Simulation summary

amorphous Al₂O₃ with 7.2 OH groups/nm², surface Al atom (bonded to 6 O; 2.0 Å below the adsorbate-free surface's top heavy atom) beside reacted HCl (split into Cl (on Al) and H (on O)), areal coverage of 0.90 per square nanometer / r2SCAN ΔSCF on r2SCAN+rVV10 geometries (remark: its lab check passed, but had no case like this; one small patch, and a learned potential made the glass; the surface is metastable, as it has a lower form; its calibration, in a metal, may not carry over; other products may be lower) / core-level Al 2p3/2 binding energy (from the vacuum level of the adsorbate-free surface, calibrated to one measured line): 80.02 eV